DFT results

With PBEsol+D3, we obtain for HgClI [P-4m2] (+1.5% shear strain between [100] and [001]) a calculated smallest direct gap of 0.694 eV.

With PBEsol, we obtain for trigonal ScLuO3 [P3m1, No. 156] (at 10 GPa) a lattice constant a of 3.413 Å, a lattice constant c of 5.423 Å, a density of 8.131 g/cm³, a mean distance to the nearest neighbour of 2.110 Å and a mean distance from the Lu site to its 7 nearest neighbours of 2.228 Å.

With LDA, we obtain for orthorhombic NbMoN2 [Pmm2, No. 25] (on the lattice of WMoN2) a density of states within about 0.2 eV of the Fermi level of 0.373 states/eV per atom and a mean Fermi velocity of 4.893 10⁵ m/s.

With r2SCAN, we obtain for B-tantalum pentoxide (+2.4% biaxial strain in the (001) plane) a mean in-plane stress, positive in tension of 6.564 GPa.

Calculations on monoclinic Ga3SbSe3Te3 [Cm, No. 8] with r2SCAN (remark: doubtful: it includes the strain energy of another functional's geometry) yield an energy of formation of -0.3 eV per atom.

Calculations on monoclinic ordered Mg0.5Zn0.5WO4 [P2, No. 3] (+1% biaxial strain in the (001) plane) with PBE yield a volume of 12 Å³ per atom.

With PBEsol, we obtain for ZrOS [I-4m2] (remark: doubtful: the gap is so narrow that the bands may be inverted) a mean electron mass of 0.17 electron masses.

Calculations on tetragonal Li2Cr2CS [P4mm, No. 99] with PBEsol yield a volume of 12 Å³ per atom.